Simulation summary

r2SCAN+rVV10 gives a freestanding (101)-oriented rutile GeO2 (P42/mnm) film 6 cation layers thick (2×1 in-plane cell, uptake of 2 HF per face per 46 Å²) (remark: not checked against measurements) an effective coordination number in cation layer 1 (counted from the surface, mean of both faces) of 5.2, an effective coordination number in cation layer 2 (counted from the surface, mean of both faces) of 6.0 and an effective coordination number in cation layer 3 (counted from the surface, mean of both faces) of 6.0.

r2SCAN+rVV10 predicts that a freestanding (110)-oriented rutile SnO2 (P42/mnm) film 4 cation layers thick (2×1 cell of area 43 Å², 2 O added to each side in a peroxo configuration) (remark: not checked against measurements) has an effective coordination number in cation layer 1 (counted from the surface, mean of both faces) of 5.9 and an effective coordination number in cation layer 2 (counted from the surface, mean of both faces) of 6.0.